DFT-PBEsol predicts that a (001) surface slab of BaIrAs2 (ca. 11 Å thick, in the ordered crystal's own setting, outermost Ir sites occupied by Ni) has an average DOS within approximately ±0.2 eV of the Fermi level of 0.643 states/eV per atom.

MS-PBEl gives the (100) surface of tetragonal TiMnSb in P4/nmm, #129 (film thickness 10.2 Å) (remark: doubtful) an average DOS within approximately ±0.2 eV of the Fermi level of 0.537 states/eV per atom, a spin polarization ratio near the Fermi energy of -1.35 % and a maximum local spin moment of 2.250 μB.

DFT (LDA) gives the (11-20) surface of La3GeS2 in P-3m1 (4.2 Å film) (remark: doubtful) an average DOS within approximately ±0.2 eV of the Fermi level of 0.463 states/eV per atom.

optPBE-vdW gives tetragonal Sc2NbSi2 in P4/mbm, #127 an average DOS within approximately ±0.2 eV of the Fermi level of 0.817 states/eV per atom.

DFT-r2SCAN gives the (001) surface of tetragonal Sc2Ge in P4/nmm, #129 (film thickness 22.3 Å) an average DOS within approximately ±0.2 eV of the Fermi level of 0.554 states/eV per atom.

r²SCAN+SOC predicts that a nanosheet of monoclinic SnSbTe3 in P21/m, #11 (1 monolayer) has an average DOS within approximately ±0.2 eV of the Fermi level of 0.447 states/eV per atom.

DFT-PBEsol predicts that a (100) surface slab of CaFe2SiP (approx. thickness 8 Å, Ba instead of the outermost Ca) has an average DOS within approximately ±0.2 eV of the Fermi level of 0.879 states/eV per atom, a spin polarization ratio near the Fermi energy of -36.74 % and a maximum local spin moment of 1.554 μB.

DFT-PBEsol predicts that the (010) surface of WMo4Ge10 in Fmmm (8.2 Å film) has an average DOS within approximately ±0.2 eV of the Fermi level of 0.696 states/eV per atom.

DFT-r2SCAN predicts that a (100) surface slab of Co3Ga (with a thickness of about 7 Å) has an average DOS within approximately ±0.2 eV of the Fermi level of 0.519 states/eV per atom, a spin polarization ratio near the Fermi energy of -36.04 % and a maximum local spin moment of 1.934 μB.

DFT-r2SCAN gives a sheet of Ag2MoBr6 in R-3 (2 layers) an average DOS within approximately ±0.2 eV of the Fermi level of 0.611 states/eV per atom, a spin polarization ratio near the Fermi energy of 94.07 % and a maximum local spin moment of 1.970 μB.

DFT-PBEsol gives orthorhombic InAu3Sn in Pmmn, #59 an average DOS within approximately ±0.2 eV of the Fermi level of 0.445 states/eV per atom.

DFT-r2SCAN gives the (10-10) surface of Nb3V3Pt2 in R32 (4.0 Å film) an average DOS within approximately ±0.2 eV of the Fermi level of 1.020 states/eV per atom.

r²SCAN+SOC gives the (110) surface of tetragonal CaMgYZn in P4mm, #99 (film thickness 7.6 Å) an average DOS within approximately ±0.2 eV of the Fermi level of 0.876 states/eV per atom.

DFT-PBEsol predicts that the (100) surface of orthorhombic HfTi2N in Cmmm, #65 (film thickness 4.6 Å) has an average DOS within approximately ±0.2 eV of the Fermi level of 1.319 states/eV per atom.

DFT-r2SCAN gives the (110) surface of monoclinic ZrTi2Nb6 in C2/m, #12 (film thickness 8.3 Å) an average DOS within approximately ±0.2 eV of the Fermi level of 1.166 states/eV per atom.

WC gives the (100) surface of tetragonal ZrNi2Si2 in P4/nmm, #129 (film thickness 7.6 Å) an average DOS within approximately ±0.2 eV of the Fermi level of 0.603 states/eV per atom.

DFT-r2SCAN predicts that the (10-10) surface of Ti5Ni7 in P-3m1 (4.1 Å film) has an average DOS within approximately ±0.2 eV of the Fermi level of 1.218 states/eV per atom.

DFT-PBEsol gives the (010) surface of monoclinic SrIrCuO5 in C2/c, #15 (film thickness 9.4 Å) an average DOS within approximately ±0.2 eV of the Fermi level of 0.659 states/eV per atom and a maximum local spin moment of 0.000 μB.

DFT-HSE06 gives the (110) surface of B2 OsAl (film thickness 12.7 Å) an average DOS within approximately ±0.2 eV of the Fermi level of 0.613 states/eV per atom.

DFT (LDA) gives the (110) surface of tetragonal Hf2FeIn in P4/mmm, #123 (film thickness 10.7 Å) an average DOS within approximately ±0.2 eV of the Fermi level of 0.799 states/eV per atom.

DFT-PBEsol predicts that the (0001) surface of Pt2AuAg3 in P-3m1 (21.2 Å film) (remark: doubtful) has an average DOS within approximately ±0.2 eV of the Fermi level of 0.331 states/eV per atom.

DFT-r2SCAN predicts that tetragonal MgPt5Ag2 in I4/mmm, #139 has an average DOS within approximately ±0.2 eV of the Fermi level of 0.728 states/eV per atom.

vdW-DF-C09 predicts that a (11-20) surface slab of Y2PtTe (ca. 12 Å thick, in the ordered crystal's own setting, outermost Pt sites occupied by Ir) (remark: doubtful: the average over energy may be far from the value at the Fermi level itself, and can even change the other way) has an average DOS within approximately ±0.2 eV of the Fermi level of 0.438 states/eV per atom.

DFT-PBEsol gives the (10-10) surface of FeNi2 in P-62m (5.9 Å film) an average DOS within approximately ±0.2 eV of the Fermi level of 1.059 states/eV per atom, a spin polarization ratio near the Fermi energy of -66.43 % and a maximum local spin moment of 2.835 μB.

DFT-HSE06 predicts that the (110) surface of Sc4PtIn3 in P4/mmm (6.8 Å film) (remark: doubtful) has an average DOS within approximately ±0.2 eV of the Fermi level of 0.569 states/eV per atom.

DFT-r2SCAN gives tetragonal CaLaZn in I4mm, #107 an average DOS within approximately ±0.2 eV of the Fermi level of 0.844 states/eV per atom and a ⟨vF⟩ of 2.890 10⁵ m/s.

DFT-HSE06 gives the (001) surface of ZrTiGe in I4/mmm (22.3 Å film) an average DOS within approximately ±0.2 eV of the Fermi level of 0.753 states/eV per atom.

vdW-DF gives orthorhombic Nb5Ge in Cmmm, #65 an average DOS within approximately ±0.2 eV of the Fermi level of 0.841 states/eV per atom.

DFT-HSE06 gives the (100) surface of tetragonal MgHfZn in P4/nmm, #129 (film thickness 8.0 Å) an average DOS within approximately ±0.2 eV of the Fermi level of 0.467 states/eV per atom.

DFT-PBEsol gives the (010) surface of orthorhombic Ta3Mo2Rh in Cmmm, #65 (film thickness 6.7 Å) an average DOS within approximately ±0.2 eV of the Fermi level of 1.014 states/eV per atom.

DFT-HSE06 gives the (110) surface of tetragonal PtAg in P4/nmm, #129 (film thickness 3.9 Å) (remark: doubtful) an average DOS within approximately ±0.2 eV of the Fermi level of 0.527 states/eV per atom.

DFT-PBEsol gives a (10-10) surface slab of Ti3In (with a thickness of about 10 Å) (remark: doubtful: the cells may differ in a second way, such as a distortion that only some of them made, so their differences needn't come from the stated change) an average DOS within approximately ±0.2 eV of the Fermi level of 1.452 states/eV per atom.